Calculated properties

Compound & Space group & System & observed & Theory & Remark & Result \\
\hline
La2PtPdP2 & P-6m2 & - & - & SevenNet-l3i5 (machine-learned potential) & - & lowest zone-center optical phonon frequency (negative if imaginary) 62.39 cm⁻¹ \\
Al2 Au1 Na1 Se4 & I$\bar{4}$ & - & - & r²SCAN & - & electron effective mass m* 0.17 m0 \\
CaZnOSe & P63mc & on the lattice of CaZnOS & - & r²SCAN & - & lowest zone-center optical phonon frequency (negative if imaginary) 65.22 cm⁻¹ \\
Au2 Fe2 La3 & C2/m & - & - & PET-OMat-S (machine-learned potential) & - & elastic Debye temperature θ$_D$ 176.1 K \\
Ba1 O8 Sb2 Zr1 & P$\bar{3}$m1 & fixed BaZrP$_2$O$_8$ cell & - & HSE06 & without LO-TO splitting & highest Γ-point phonon frequency 1113 cm⁻¹ \\
CuAu-ordered copper indium sulfide & P$\bar{4}$m2 & - & CuInS2 (chalcopyrite, I-42d): Debye temperature = 264 K & LDA & - & elastic Debye temperature θ$_D$ 291.9 K \\
As3 At3 Ca5 Sr1 & Cm & at 6 GPa & - & PBEsol & without LO-TO splitting & highest Γ-point phonon frequency 251 cm⁻¹ \\
Al2 Ge1 Mn2 & P$\bar{3}$m1 & - & - & PBEsol & without LO-TO splitting & highest Γ-point phonon frequency 388 cm⁻¹ \\
Al3 As3 Ga2 Sb2 & Cm & -1% (001) biaxial strain & - & r²SCAN & - & lowest zone-center optical phonon frequency (negative if imaginary) 55.76 cm⁻¹ \\
ordered Hf$_{0.75}$Zr$_{0.25}$S$_2$ & P$\bar{3}$m1 & - & - & BEEF-vdW & - & E$_f$ -1.64 eV atom⁻¹ \\
ScHfCuZn & P4mm & - & - & HSE06 & - & computed energy band gap 0.00 eV \\
As4 Ga1 In4 P1 & R3m & - & - & PET-OMat-S (machine-learned potential) & - & K$_0$ 52 GPa \\
Zr2As & P4/nmm & - & - & r2SCAN+rVV10 & - & E$_f$ -1.02 eV atom⁻¹ \\
Al1 Cs2 Sc1 Te4 & C2 & - & - & mBEEF & - & E$_f$ -1.21 eV atom⁻¹ \\
HfRuVN3 & Imm2 & - & - & LDA & doubtful: it includes the strain energy of another functional's geometry & E$_f$ -1.29 eV atom⁻¹ \\
Be1 Br4 Cu2 & I$\bar{4}$2m & - & - & SCAN+rVV10 & - & orientationally averaged effective hole mass (harmonic average) 1.247 m0 \\
Cu1 Nb3 & Cmmm & - & - & PET-OMAD-S (machine-learned potential) & - & polycrystalline shear modulus in the Voigt-Reuss-Hill approximation 38.65 GPa; VRH Young's modulus 106.9 GPa; Voigt-Reuss-Hill Poisson ratio ν$_{VRH}$ 0.383; polycrystalline longitudinal sound velocity 4.814 km/s; transverse wave speed c$_T$ in a polycrystalline solid 2.094 km/s; elastic Debye temperature θ$_D$ 278.7 K \\
hexagonal gallium telluride & P6$_3$/mmc & ε_[1$\bar{1}$00] = +1.2%, uniaxial & - & r2SCAN+D3(BJ) & - & strain energy per atom 1.002 meV atom⁻¹; axial stress under uniaxial loading (tensile positive) 0.877 GPa \\
Ir1 V1 & C2/m & - & - & HSE12s & - & computed energy band gap 0.00 eV \\
Al1 N4 Y3 & R3m & fixed In$_3$AlN$_4$ cell & - & HISS & - & computed energy band gap 3.66 eV \\
Ca2 Mg3 Pd1 & R$\bar{3}$m & - & - & r²SCAN & - & electrical resistivity at 300 K 13.7 uOhm cm \\
HfAu4Zn3 & P4/mmm & - & - & PBEsol & - & volume 16.4 Å³/atom \\
Cr1 Ta2 V3 & R$\bar{3}$m & - & - & r²SCAN & - & cell length a 5.020 Å; c lattice constant 12.04 Å; ρ$_{calc}$ 10.74 g/cm^3; mean nearest-neighbor separation 2.616 Å \\
RbMgSbBr6 & P312 & - & - & AM05 & - & volume 38.0 Å³/atom \\